First-principles data

At the r²SCAN level, a (0001)-oriented Mg₃In surface in R3̄m, no. 166 (remark: on (0001), O next to Mg, H to In) shows a dissociation barrier of adsorbed H₂O (r2SCAN) of 0.53 eV, an activation barrier Ea for dissociative adsorption of H₂O(g) calculated with the r2SCAN functional of 0.04 eV and an energy of the H₂O dissociation transition state with the r2SCAN functional of 0.042 eV.
According to the study of adsorption in the RPA (on RPBE's orbitals and structures), the (130) surface of DyNiAl2 in Cmcm has a RPA energy of atop CO relative to its most stable non-atop site of 0.02 eV.